Simulation summary

According to DD-r2SCAN + one-dimensional multiphonon theory with HSE06 coupling, a N substitutional on O in bixbyite Y2O3 (N↑ − N↓ equivalent to 1 μB at q = +4 and 2 μB at q = +3, higher-lying local minimum at q = +3) (remark: it has rearranged away from the named sites; one charge is never the lowest (negative U); from an extrapolated curve; other routes probably dominate; such values missed their lab check badly, and real capture can be far faster) has a direct NMP electron capture cross section, 300 K, charge state +4 of 2.5e-23 cm².

At the HSE06 + one-dimensional multiphonon theory level, the P-O pair (P_Si–O_i) in α-quartz SiO2 (N↑ − N↓ equivalent to 0 μB at q = +1 and 1 μB at q = 0, higher-lying local minimum at q = 0) (remark: a lower electronic state was found; one vibration describes it poorly; such values missed their lab check badly, and real capture can be far faster) shows a direct multiphonon hole capture cross-section at 300 K, charge state 0 of 7.5e-17 cm², a direct multiphonon hole capture cross-section at 150 K, charge state 0 of 8.1e-18 cm², a direct multiphonon hole capture cross-section at 450 K, charge state 0 of 2.4e-16 cm², a nonradiative hole capture coefficient at 300 K, direct multiphonon emission, for a centre initially in charge state 0 of 4.3e-10 cm³/s and an E_a(σ_p) near 300 K, q = 0 before capture of 0.08 eV.

At the HSE06 + one-dimensional multiphonon theory level, the N-N pair (N_O–N_O) in monoclinic HfO2 in P21/c, No. 14 (at O sites with 3 Hf neighbors (average 2.08 Å) and 3 Hf neighbors (average 2.08 Å), spin moment 1 μB in the +1 charge state and 0 μB in the 0 charge state) (remark: it has rearranged away from the named sites; one charge is never the lowest (negative U); other routes probably dominate; such values missed their lab check badly, and real capture can be far faster) shows a direct NMP electron capture cross section, 300 K, charge state +1 of 1.2e-21 cm², a direct NMP electron capture cross section, 150 K, charge state +1 of 3.6e-22 cm², a direct NMP electron capture cross section, 450 K, charge state +1 of 6e-21 cm², a direct multiphonon rate coefficient for electron capture at T = 300 K into the defect with initial charge q = +1 of 1.1e-14 cm³/s and an E_a of the electron capture cross section around 300 K, defect initially in charge state +1 of 0.08 eV.

At the HSE06 + one-dimensional multiphonon theory level, a Mg substitutional on Zr in monoclinic ZrO2 (total magnetization (μB): 1 for q = -1, 0 for q = -2) (remark: one charge is never the lowest (negative U); the host also self-traps holes; from an extrapolated curve; near or past the s-wave limit, so it only shows fast capture; such values missed their lab check badly, and real capture can be far faster) shows a direct multiphonon hole capture cross-section at 300 K, charge state -2 of 2.7e-12 cm², a direct multiphonon hole capture cross-section at 150 K, charge state -2 of 6.1e-12 cm², a direct multiphonon hole capture cross-section at 450 K, charge state -2 of 1.6e-12 cm², a nonradiative hole capture coefficient at 300 K, direct multiphonon emission, for a centre initially in charge state -2 of 1.7e-05 cm³/s and an E_a(σ_p) near 300 K, q = -2 before capture of -0.03 eV.

At the r2SCAN + one-dimensional multiphonon theory with HSE06 coupling level, an Ag substitutional on In in bixbyite In2O3 (at the In site with 6 O neighbors (average distance 2.18 Å), spin moment 0 μB in the +2 charge state and 1 μB in the +1 charge state) (remark: the carrier changes its orbital on the way; the host also self-traps holes; the repulsion is overstated; such values missed their lab check badly, and real capture can be far faster) shows a direct multiphonon hole capture cross-section at 300 K, charge state +1 of 1.3e-23 cm².

At the DD-r2SCAN + one-dimensional multiphonon theory with HSE06 coupling level, a Sc substitutional on Ti in anatase TiO2 in I41/amd, No. 141 (total magnetization (μB): 0 for q = +1, 1 for q = 0) (remark: the same atoms are lower as another defect; the spin is unsure; may be a broken-symmetry spin state; the host also self-traps holes; from an extrapolated curve; such values missed their lab check badly, and real capture can be far faster) shows a direct multiphonon hole capture cross-section at 300 K, charge state 0 of 8.8e-15 cm².

At the HISS + one-dimensional multiphonon theory with HSE06 coupling level, a vanadium substitutional on Ti in tetragonal SrTiO3 (total magnetization (μB): 0 for q = +1, 1 for q = 0) (remark: the carrier changes its orbital on the way; depends on the cell's size; may include a distortion of the host itself; from an extrapolated curve; such values missed their lab check badly, and real capture can be far faster) shows a direct NMP electron capture cross section, 300 K, charge state +1 of 1.2e-15 cm².

At the DD-r2SCAN + one-dimensional multiphonon theory with HSE06 coupling level, the Si-H pair (Si_N–H_i) in β-Si3N4 (nitrogen site having 3 silicon neighbours, mean distance 1.74 Å, excess of spin-up over spin-down worth 1 μB at charge -1 and 0 μB at charge -2, charge -1 relaxed to a metastable form) (remark: one charge is never the lowest (negative U); the pair isn't bound at some charges; depends on where the coupling is taken; such values missed their lab check badly, and real capture can be far faster) shows a direct NMP electron capture cross section, 300 K, charge state -1 of 6e-21 cm².